Compound, System, Theory, Shortest bond from adsorbate Br to surface Rh [Å]
atomic Br adsorbed on bare Rh(111), coverage 1.01 per nm², rev-vdW-DF2, 2.54